Calculated properties

According to r2SCAN, MgAlSi [Pnma] has a mean imaginary part of the interband dielectric function from 800 to 2500 nm of 52.
At the r2SCAN level, CaAu6Al3 [P1] shows a mean imaginary part of the interband dielectric function from 800 to 2500 nm of 65.